r2SCAN+rVV10 gives the reaction Cl* + H* → HCl(g) (recombinative desorption) at neighbouring atoms of two dimers in one row (Si-Cl and Si-H) on otherwise hydrogen-covered silicon (001)-(2×1) surface (2.36 nm² supercell) (remark: not checked against measurements) a reaction energy (to the separated products) of 3.16 eV.
r2SCAN ΔSCF predicts that the O_C-Ge_Si associate in 4H-silicon carbide (P6_3mc, no. 186) (4H polytype, charge 0, on the Si site with 4 C at 1.89 to 1.90 Å and the C site with 4 Si at 1.89 Å, atom: Si with 1 O at 1.68 Å and 3 C at 1.84 to 1.91 Å, 1.7 Å from the defect) (remark: such values missed their lab check; the frozen core may make Si's shifts 10 to 20% too large) has a core-level Si 2p binding-energy shift (relative to the same site in the perfect crystal) of 0.66 eV, a core-level Si 2p binding-energy shift (relative to the mean over Si's sites in the perfect crystal) of 0.67 eV, an initial-state part of the Si 2p shift (relative to the same site in the perfect crystal) of 0.52 eV and a final-state (screening) part of the Si 2p shift (relative to the same site in the perfect crystal) of 0.14 eV.
harmonic transition-state theory on RPBE//rev-vdW-DF2 gives the reaction Mo(CH3NCH2)* → Mo* + CH3NCH2* on Mo/N-terminated β-Mo2N(001) (remark: the barrier may be too low, as DFT didn't follow the whole path) a log10 of the forward rate constant in s⁻¹ (200 °C) of 6.7, a log10 of the forward rate constant in s⁻¹ (300 °C) of 7.9, a log10 of the forward rate constant in s⁻¹ (400 °C) of 8.8 and a log10 of the backward rate constant in s⁻¹ (300 °C, per site at unit coverages) of 8.5.
HSE06 predicts that an adsorbed O atom on an isolated single layer of 2D antimony in the buckled honeycomb phase (remark: depends on the cell's size; not checked against measurements) has a formation energy when neutral (from O2 gas) of -1.20 eV.
r2SCAN predicts that Ru-site Ti at the [1-10] symmetric tilt Σ3 (111) grain boundary in CsCl-type RuAl (one segregated atom for every 0.62 nm² of boundary) (remark: not checked against measurements) has a segregation energy from a substitutional site in bulk RuAl (negative if bound) (most stable site) of -0.67 eV.
transition-state theory on ωB97M-V//r2SCAN+rVV10 predicts that the reaction Mo(cht)(CO)3 → Mo(cht)(CO)2* + CO (Mo(cht)(CO)3 = tricarbonyl(cycloheptatriene)molybdenum) at a full inhibitor layer of acetic acid (bound by AcOH + OH* → C2H3O2* + H2O; 5.4 per nm²) on amorphous Al2O3 with 7.2 OH per nm² (1.11 nm² cell, gas at 10 Pa) (remark: not checked against measurements; a surface atom is drawn up, over an unknown barrier; from a constrained structure, not a true saddle; one patch of a glass that a learned potential made; the reference layer relaxed to a lower form; the slab has a lower form; with estimated vibrations) has a log10 of the rate constant of the reaction from the adsorbed state in s⁻¹ (250 °C) of -21.3.
r2SCAN+rVV10 predicts that antipolar o-Hf0.5Zr0.5O2 (Pbca) with Ge substituted at 6.25% of the cation sites (coherent with the (111) plane of the polar phase at 0% biaxial strain, in its own most stable orientation, one SQS supercell (Hf15Zr15Ge2O64)) has a volume per cation site of 33.18 Å³ and a mean in-plane stress (positive if tensile) of 2.9 GPa.
LDA gives wurtzite AlN with Ca on 12.5% of the cation sites and Ti on 12.5% of the cation sites (stress-free, one quasi-random Al36Ca6Ti6N48 cell) (remark: the same calculation in r2SCAN+rVV10 missed its lab check) an optical permittivity perpendicular to c of 5.35 and an optical permittivity along c of 5.67.
transition-state theory on rev-vdW-DF2//r2SCAN+rVV10 gives methoxo(methyl)bis(methylcyclopentadienyl)hafnium adsorbed on amorphous Si3N4 with 4.3 NH2 and 4.3 NH per nm² (1.16 nm² cell) (remark: not checked against measurements; one patch of a glass that a learned potential made; the slab has a lower form) a Arrhenius activation energy of molecular desorption (250 °C) of 0.81 eV, a log10 of the rate constant of molecular desorption in s⁻¹ (150 °C) of 10.1 and a log10 of the rate constant of molecular desorption in s⁻¹ (250 °C) of 11.9.
harmonic transition-state theory on rev-vdW-DF2 gives CHCCC(ads) → CHC(ads) + C2(ads) on Mo(110) (remark: this method missed its lab check on barriers) a log10 of the forward rate constant in s⁻¹ (200 °C) of 7.3, a log10 of the forward rate constant in s⁻¹ (300 °C) of 8.3, a log10 of the forward rate constant in s⁻¹ (400 °C) of 9.0 and a log10 of the backward rate constant in s⁻¹ (300 °C, per site at unit coverages) of 0.2.
HSE06 on r2SCAN geometries predicts that an In atom (bonded to 5 O; to 6 O without the defect; 3.90 Å from the defect) at interstitial H (charge -1; as a hydroxyl; nearest metals In at 2.6 Å, Zn at 2.7 Å, In at 2.7 Å, In at 2.7 Å and Zn at 2.8 Å) in amorphous ternary oxide containing indium and zinc in a mole ratio of 2 to 1 (remark: such values missed their lab check, which had only other elements; a learned potential made the glass; it may ionize in a larger cell; metals trap two of the electrons, and in HSE06 such forms are almost never as stable as charge +1; the sign means little, as η is near 1) has a quadrupole coupling C_Q of ¹¹⁵In of 224 MHz.
r2SCAN+rVV10 gives wurtzite AlN containing 33.3 at.% scandium relative to total cations ((0001) film, biaxial strain ε = +2%, one quasi-random cation arrangement in an Al32Sc16N48 cell) (remark: not checked against measurements) a static permittivity perpendicular to c (at fixed strain) of 9.71 and a static permittivity along c (at fixed strain) of 14.95.
PBEsol ΔSCF on HSE06 geometries gives an N atom (bonded to 3 Si at 1.74 to 1.76 Å; 5.9 Å from the defect's centre; 0.8 Å into the amorphous Si3N4 from the interface) at a Si vacancy with added 2 H (charge -1; spin moment 1 μB; 4.3 Å into the Si from the interface) in a stack of Si3N4 on (001) silicon (remark: atoms' shifts narrowly missed their lab check; one small model of the interface; the mean of any spin-split line) a core-level N 1s binding-energy shift (relative to the mean line inside the amorphous Si3N4 without the defect) of -0.45 eV.
B2GP-PLYP-D3(BJ)//ωB97X-D3(BJ) predicts that the gas-phase dissociative electron attachment e⁻ + SiCpCl → SiCl⁻ + Cp (remark: not checked against measurements) has a thermochemical threshold energy at 0 K of 2.06 eV.
r2SCAN + Boltzmann transport with a constant mean free path gives TaFeP (Pnma) (r2SCAN structure, axes b < a < c) (remark: this method missed its lab check; the bands' parts of the mean Hall coefficient nearly cancel, so unequal scattering could change even its sign) an ordinary weak-field Hall coefficient at 295 K (negative if electron-like) (field along a) of -5.23 ×10⁻¹⁰ m³/C, an ordinary weak-field Hall coefficient at 295 K (negative if electron-like) (field along b) of 3.85 ×10⁻¹⁰ m³/C, an ordinary weak-field Hall coefficient at 295 K (negative if electron-like) (field along c) of -8.20 ×10⁻¹⁰ m³/C and an ordinary weak-field Hall coefficient at 295 K (negative if electron-like) (averaged over directions) of -3.19 ×10⁻¹⁰ m³/C.
PBEsol predicts that the step along [011] on the (100) surface of Pb (Fm-3m) (unreconstructed, one layer high, from the vicinal (9 -1 1) surface with terraces 15.7 Å wide, for the Pb atom with 7 neighbours within 4.18 Å) has an outward displacement from the bulk site (normal to the vicinal surface) of -0.17 Å and a mean change in its bond lengths from the bulk of -2.9 %.
TASK gives interstitial H near the interface of SiO2 on Si(001) (model 2) (0.4 Å into the Si from interface 2, bonded to 2 Si at charge +1, bonded to 1 Si at charge -1) (remark: one site in one model; shallow levels aren't counted; its depth differs with its charge) a stable charge with the Fermi level at the VBM of Si of 1 e and a stable charge with the Fermi level at the CBM of Si of -1 e.
r2SCAN + T-matrix and Boltzmann transport predicts that the F_O defect in bixbyite indium oxide (Ia-3, no. 206) (charge +1, defect conc. 1E20 cm-3, w/o free-carrier scattering) (remark: this method missed its lab check on dopants that give free carriers; the change in the bonds probably reaches beyond the atoms calculated) has a lattice thermal conductivity at 300 K (with only the defect's mass change) of 13.4 W/(m K).
LDA gives polar orthorhombic (Pca21) ZrO2 with Al on 6.25% of the cation sites and compensating vacancies on 1.56% of the O sites (0% biaxially strained (111) film, disorder represented by a single Zr30Al2O63 SQS, concerted polarization flip, polar and spacer layers exchanging roles) (remark: not checked against measurements) a switching barrier of 27.4 meV per formula unit, an energy of the reversed state relative to the start, with the dopants left in place of 25.0 meV per formula unit and a spontaneous polarization (half the charge switched along c) of 42.4 μC/cm².
optB88-vdW on rev-vdW-DF2 geometries predicts that an ordered monolayer of the phosphonic acid C6H7O3P (R-PO(OH)2 → RPO3* + H2, R = phenyl) on (110) face of bare tungsten (areal density 4.72 nm⁻², 2-molecule supercell) (remark: this kind of calculation missed its lab check; such changes were mostly too negative; noisy by about 0.05 eV) has a change in work function on coating of -1.73 eV.
transition-state theory with Eckart tunneling on r2SCAN-D4//ωB97X-D3(BJ) predicts that the gas-phase reaction MoO2Br2 + cyclo[CH2SiH2CH2SiH2] → MoO2(CH2SiH2CH2SiH2Br)Br (second reactant: a molecular model of a carbosilane ring of two Si; surface modeled: a low-k organosilicate) (remark: not checked against measurements) has a log10 of the rate constant in cm³ molecule⁻¹ s⁻¹ (100 °C, high-pressure limit) of -34.2, a log10 of the rate constant in cm³ molecule⁻¹ s⁻¹ (200 °C, high-pressure limit) of -30.2, a log10 of the rate constant in cm³ molecule⁻¹ s⁻¹ (300 °C, high-pressure limit) of -27.6 and a log10 of the rate constant in cm³ molecule⁻¹ s⁻¹ (400 °C, high-pressure limit) of -25.7.
PBEsol gives polar orthorhombic (Pca21) ZrO2 with Y on 6.25% of the cation sites and compensating vacancies on 1.56% of the O sites ((001) film at +1% biaxial strain, one quasi-random Zr30Y2O63 cell, uniform polarization reversal through the tetragonal structure) (remark: the same calculation in r2SCAN+rVV10 missed its lab check; the tetragonal structure is no minimum here, so the path may pass by others; real films switch at far lower fields) an intrinsic coercive field from the path's steepest slope (forward) of 7.8 MV/cm and an intrinsic coercive field from the path's steepest slope (backward) of 6.6 MV/cm.
RPBE//rev-vdW-DF2 predicts that NH3* -> NH2* + H* on δ-Ni2Si(100) with Ni termination, in the b < a < c setting (remark: not checked against measurements) has a reaction energy (each species adsorbed separately) of 0.32 eV.
r2SCAN+rVV10 gives iridium cluster (n = 4) on a bare AlN(10-10) substrate (most stable three-dimensional or standing geometry) a shortest Ir-Ir distance within the cluster of 2.39 Å, a shortest distance to a surface N atom of 2.10 Å, a net Bader charge on the cluster of -0.76 e, a net Hirshfeld spin moment on the cluster of 1.9 μB and an adhesion energy against the free cluster frozen in this shape (positive if bound) of 8.74 eV.
rev-vdW-DF2 gives zirconium triiodide (P6_3/mcm, no. 193) (remark: not checked against measurements; has imaginary modes) a harmonic free energy of formation at 200 °C (from solid Zr and I2 gas at 1 bar) of -0.966 eV/atom, a harmonic free energy of formation at 300 °C (from solid Zr and I2 gas at 1 bar) of -0.908 eV/atom and a harmonic free energy of formation at 400 °C (from solid Zr and I2 gas at 1 bar) of -0.850 eV/atom.
CCSD(T)//ωB97X-D3(BJ) predicts that gaseous Si(NC4H8) (name: (pyrrolidino)silicon) (remark: not checked against measurements) has a vertical ionization energy of 6.36 eV and an adiabatic ionization energy of 6.26 eV.
harmonic transition-state theory on optB88-vdW//rev-vdW-DF2 gives the reaction Ru(tmm)(CO)3* → Ru(CO)3* + tmm* on Ru(0001) precovered with 3.1 tmm per nm² (1.59 nm² cell, tmm: trimethylenemethane) (remark: the same calculation in rev-vdW-DF2 missed its lab check on clean surfaces' barriers; only an estimate, as no saddle converged; may be too fast, as any rise to the separated fragments isn't counted) a log10 of the forward rate constant in s⁻¹ (200 °C) of -19.9, a log10 of the forward rate constant in s⁻¹ (300 °C) of -14.9, a log10 of the forward rate constant in s⁻¹ (400 °C) of -11.4 and a log10 of the reaction probability per collision from the gas (300 °C, if the layer doesn't block it) of -26.5.
ωB97M-V//ωB97X-D3(BJ) gives the dissociative attachment process e + NbF2Cl2 → F⁻ + NbFCl2 in the gas phase (remark: not checked against measurements) a thermochemical threshold energy at 0 K of 2.20 eV.
HSE06 gives H on O's site in hexagonal La2O3 (P-3m1) (on the 1a site with 6 La + 6 O neighbours at a mean 2.94 Å, with the pure elements as reservoirs) (remark: a lower state may be missing; not checked against measurements) a formation energy with Fermi level in mid gap of 3.36 eV, a most stable charge with Fermi level in mid gap of 1 e and a formation energy with Fermi level at valence band top (charge +1) of 0.72 eV.
rev-vdW-DF2//r2SCAN+rVV10 predicts that the reaction Zn* + 2 F* + 2 CO(g) → Zn vacancy + ZnF2(CO)2(g) at a top Zn atom (originally bonded to 5 F) on ZnF2 (110) (1.65 nm² supercell) (remark: not checked against measurements) has an overall reaction energy per atom removed of 2.71 eV.
B3LYP-D4/C-PCM with no outer waters gives the neutral complex [Si(C2H3O2)(OH)3] in water (tetrahedral, singlet, ligand bound by 1 carboxyl O; ligand, in any protonation state: acetate) a bond length from Si to the ligand's carboxyl O of 1.681 Å, a shortest bond length from Si to hydroxide of 1.618 Å and a longest bond length from Si to hydroxide of 1.626 Å.
DD-PBE0 on HSE06 geometries predicts that the v_O-Cu_Zn associate in wurtzite zinc oxide (charge +2, spin 1/2, about Cs symmetry, nucleus: O with 4 Zn at 1.97 to 1.98 Å, 5.07 Å from the atom with the most spin) has an isotropic ¹⁷O hyperfine coupling a of -1.45 MHz, an axial ¹⁷O hyperfine coupling b (A∥ = a + 2b) of -0.78 MHz, a quadrupole coupling eQVzz/h of ¹⁷O of -0.58 MHz and a net spin on the atom (in its Voronoi cell) of 0.004 electrons.